{"compound": "4H-SiC", "space_group": "P63mc", "system": "point defect W_C, 4H structure, 1×10²⁰ neutral defects per cm³, tungsten relaxed away from the hexagonal carbon site, resembling an interstitial-vacancy complex", "method": "r²SCAN + T-matrix and Boltzmann transport", "remark": "this method missed its lab check", "mean phonon-defect scattering rate at 2 THz (force-constant perturbation only) [ns⁻¹]": 0.33, "mean phonon-defect scattering rate at 3 THz (force-constant perturbation only) [ns⁻¹]": 1.7, "mean phonon-defect scattering rate at 4 THz (force-constant perturbation only) [ns⁻¹]": 6.2, "mean phonon-defect scattering rate at 6 THz (force-constant perturbation only) [ns⁻¹]": 66, "mean phonon-defect scattering rate at 8 THz (force-constant perturbation only) [ns⁻¹]": 200, "mean phonon-defect scattering rate at 12 THz (force-constant perturbation only) [ns⁻¹]": 170}
{"compound": "Ge", "system": "point defect Se_Ge, neutral, defect concentration 1 × 10²⁰ cm⁻³", "method": "HSE06 (partly with r²SCAN force constants) + T-matrix and Boltzmann transport", "remark": "the same calculation in r2SCAN missed its lab check; rough, as its electronic state depends on the k-points; the force constants are rough", "mean phonon-defect scattering rate at 0.5 THz (force-constant perturbation only) [ns⁻¹]": 0.11, "mean phonon-defect scattering rate at 1 THz (force-constant perturbation only) [ns⁻¹]": 2.2, "mean phonon-defect scattering rate at 1.5 THz (force-constant perturbation only) [ns⁻¹]": 19, "mean phonon-defect scattering rate at 2 THz (force-constant perturbation only) [ns⁻¹]": 73, "mean phonon-defect scattering rate at 3 THz (force-constant perturbation only) [ns⁻¹]": 36, "mean phonon-defect scattering rate at 4 THz (force-constant perturbation only) [ns⁻¹]": 22}
{"compound": "cubic BP", "system": "point defect Cr_B, neutral defect with 3 unpaired electrons, concentration 1 × 10²⁰ cm⁻³", "method": "PBEsol (partly with r²SCAN force constants) + T-matrix and Boltzmann transport", "remark": "the same calculation in r2SCAN missed its lab check; leaves out scattering by the defect's spin or reorientation; rough, as its electronic state depends on the k-points; sensitive to a small gap between the defect's levels", "mean phonon-defect scattering rate at 1.5 THz (force-constant perturbation only) [ns⁻¹]": 8.0, "mean phonon-defect scattering rate at 2 THz (force-constant perturbation only) [ns⁻¹]": 71, "mean phonon-defect scattering rate at 3 THz (force-constant perturbation only) [ns⁻¹]": 350, "mean phonon-defect scattering rate at 4 THz (force-constant perturbation only) [ns⁻¹]": 71, "mean phonon-defect scattering rate at 6 THz (force-constant perturbation only) [ns⁻¹]": 170, "mean phonon-defect scattering rate at 8 THz (force-constant perturbation only) [ns⁻¹]": 150}
{"compound": "AlN", "system": "point defect C_Al, charge state +1, free-carrier scattering neglected, defect concentration 1 × 10²⁰ cm⁻³", "method": "r²SCAN + T-matrix and Boltzmann transport", "remark": "this method missed its lab check on dopants that give free carriers; the defect's scattering is probably a little low", "mean phonon-defect scattering rate at 2 THz (force-constant perturbation only) [ns⁻¹]": 0.046, "mean phonon-defect scattering rate at 3 THz (force-constant perturbation only) [ns⁻¹]": 0.34, "mean phonon-defect scattering rate at 4 THz (force-constant perturbation only) [ns⁻¹]": 1.5, "mean phonon-defect scattering rate at 6 THz (force-constant perturbation only) [ns⁻¹]": 13, "mean phonon-defect scattering rate at 8 THz (force-constant perturbation only) [ns⁻¹]": 64, "mean phonon-defect scattering rate at 12 THz (force-constant perturbation only) [ns⁻¹]": 78}
{"compound": "GaAs", "system": "point defect Pd_Ga, charge state -1, free-carrier scattering neglected, defect concentration 1 × 10²⁰ cm⁻³", "method": "HSE06 (partly with r²SCAN force constants) + T-matrix and Boltzmann transport", "remark": "the same calculation in r2SCAN missed its lab check on dopants that give free carriers; the defect's scattering is probably a little low; rough, as its electronic state depends on the k-points; rough, as an atom is too loosely held to be harmonic; the force constants are rough", "mean phonon-defect scattering rate at 0.5 THz (force-constant perturbation only) [ns⁻¹]": 0.26, "mean phonon-defect scattering rate at 1 THz (force-constant perturbation only) [ns⁻¹]": 11, "mean phonon-defect scattering rate at 1.5 THz (force-constant perturbation only) [ns⁻¹]": 38, "mean phonon-defect scattering rate at 2 THz (force-constant perturbation only) [ns⁻¹]": 79, "mean phonon-defect scattering rate at 3 THz (force-constant perturbation only) [ns⁻¹]": 57, "mean phonon-defect scattering rate at 4 THz (force-constant perturbation only) [ns⁻¹]": 11}
{"compound": "GaN", "system": "point defect F_N, q = 0, F displaced into an interstitial–vacancy-like geometry, n_def = 1 × 10²⁰ cm⁻³", "method": "PBEsol (partly with r²SCAN force constants) + T-matrix and Boltzmann transport", "remark": "the same calculation in r2SCAN missed its lab check", "mean phonon-defect scattering rate at 1 THz (force-constant perturbation only) [ns⁻¹]": 0.62, "mean phonon-defect scattering rate at 1.5 THz (force-constant perturbation only) [ns⁻¹]": 6.1, "mean phonon-defect scattering rate at 2 THz (force-constant perturbation only) [ns⁻¹]": 120, "mean phonon-defect scattering rate at 3 THz (force-constant perturbation only) [ns⁻¹]": 83, "mean phonon-defect scattering rate at 4 THz (force-constant perturbation only) [ns⁻¹]": 51, "mean phonon-defect scattering rate at 6 THz (force-constant perturbation only) [ns⁻¹]": 67}
{"compound": "ZnO", "system": "point defect In_Zn, charge state +1, free-carrier scattering neglected, defect concentration 1 × 10²⁰ cm⁻³", "method": "HSE06 (partly with r²SCAN force constants) + T-matrix and Boltzmann transport", "remark": "the same calculation in r2SCAN missed its lab check on dopants that give free carriers; the defect's scattering is probably a little low", "mean phonon-defect scattering rate at 1.5 THz (force-constant perturbation only) [ns⁻¹]": 0.47, "mean phonon-defect scattering rate at 2 THz (force-constant perturbation only) [ns⁻¹]": 1.7, "mean phonon-defect scattering rate at 3 THz (force-constant perturbation only) [ns⁻¹]": 22, "mean phonon-defect scattering rate at 4 THz (force-constant perturbation only) [ns⁻¹]": 11}
{"compound": "InP", "system": "point defect Te_P, charge state +1, free-carrier scattering neglected, defect concentration 1 × 10²⁰ cm⁻³", "method": "HSE06 (partly with r²SCAN force constants) + T-matrix and Boltzmann transport", "remark": "the same calculation in r2SCAN missed its lab check on dopants that give free carriers; the defect's scattering is probably a little low", "mean phonon-defect scattering rate at 0.5 THz (force-constant perturbation only) [ns⁻¹]": 0.0088, "mean phonon-defect scattering rate at 1 THz (force-constant perturbation only) [ns⁻¹]": 0.29, "mean phonon-defect scattering rate at 1.5 THz (force-constant perturbation only) [ns⁻¹]": 7.5, "mean phonon-defect scattering rate at 2 THz (force-constant perturbation only) [ns⁻¹]": 33, "mean phonon-defect scattering rate at 3 THz (force-constant perturbation only) [ns⁻¹]": 11}